Computed values

BaZn(CO3)F2 (space group P6_3/m), Cl replacing O by r2SCAN with HSE06 band edges (remark: further charges may be stable) → transition level above valence band (+1/-1) 4.67 eV, transition level below conduction band (+1/-1) 2.48 eV
monoclinic HfO2 (space group P21/c), Sc on Hf's site next to Y on Hf's site by HSE06 (remark: the host may rearrange around Sc_Hf–Y_Hf(+1)) → transition level above valence band (+1/0) 0.39 eV, transition level below conduction band (+1/0) 5.30 eV
ScAsS3 (space group Pnma), N on S's site, site 4c at 0.3 0.25 0.21 by HSE06 → transition level above valence band (+1/-1) 0.66 eV, transition level below conduction band (+1/-1) 0.93 eV
Ba2MgGa2P4 (space group C2/m), Zn on Ga's site by HSE06 → transition level above valence band (+1/-1) 0.56 eV, transition level below conduction band (+1/-1) 0.36 eV
Ba3Hf2O7 (space group I4/mmm), Hf on Ba's site, site 4e at 0 0 0.19 by r2SCAN with HSE06 band edges (remark: further charges may be stable) → transition level above valence band (+2/+1) 4.36 eV, transition level below conduction band (+2/+1) 0.83 eV, transition level above valence band (+1/0) 4.47 eV, transition level below conduction band (+1/0) 0.72 eV
α-quartz silicon dioxide (space group P3_221), Si vacancy adjacent to F replacing O by PBE0 (remark: F_O–v_Si(-3) may not be converged) → transition level above valence band (-2/-3) 5.26 eV
NdBi2O4Br (space group P4/mmm), Zr on Nd's site by r2SCAN with HSE06 band edges (remark: further charges may be stable; 4f levels left out) → transition level above valence band (+1/0) 2.13 eV, transition level below conduction band (+1/0) 0.01 eV
Cu3Ga3Te4Se2 (space group C2), Mg replacing Ga, site 4c at 0.04 0.5 0.79 by r2SCAN+rVV10 with HSE06 band edges → transition level above valence band (0/-1) 0.03 eV, transition level below conduction band (0/-1) 1.28 eV